{"formula": "Sr2MgPt4Sb3", "sg": "P-4m2", "xc": "r2SCAN meta-GGA", "computed band gap with spin-orbit coupling [eV]": 0.00}
{"formula": "LiScSi2Sr2", "sg": "Ibam, #72", "xc": "r2SCAN meta-GGA", "computed least direct gap [eV]": 0.84}
{"formula": "Na3NdS6Sm2", "sg": "C2/m, #12", "xc": "r2SCAN meta-GGA", "nearest neighbours (Sm–S) [Å]": 2.81, "nearest neighbours (Nd–S) [Å]": 2.84, "nearest neighbours (Na–S) [Å]": 2.93}
{"formula": "AgBi3Cl2O4", "sg": "Amm2, #38", "xc": "r2SCAN meta-GGA", "mean electron effective mass [m_e]": 0.51}
{"formula": "AmFr2O3", "sg": "Cmc21, #36", "xc": "r2SCAN meta-GGA", "electrons per atom (filled shells, Am 6d)": 1.6, "band centre from the valence band top (filled shells, Am 6d) [eV]": -3.03, "electrons per atom (filled shells, Am 5f)": 5.9, "band centre from the valence band top (filled shells, Am 5f) [eV]": -1.27, "electrons per atom (filled shells, O 2p)": 4.9, "band centre from the valence band top (filled shells, O 2p) [eV]": -2.37}
{"formula": "As8Te3", "sg": "R-3m, #166", "xc": "r2SCAN+rVV10", "electrons per atom (filled shells, Te 5p)": 4.0, "band centre from the Fermi level (filled shells, Te 5p) [eV]": -3.49}
{"formula": "Cu4ScZn2", "sg": "I4/mmm, #139", "xc": "r2SCAN meta-GGA", "mean Bader charge (Sc) [e]": 1.60, "mean Bader charge (Cu) [e]": -0.44, "mean Bader charge (Zn) [e]": 0.08}
{"formula": "GaNi2Ti2", "sg": "Immm, #71", "xc": "r2SCAN meta-GGA", "absorption of a small sphere in water (400 to 700 nm) [μm²/μm³]": 13, "absorption of a small sphere in water (700 to 1350 nm) [μm²/μm³]": 5.2}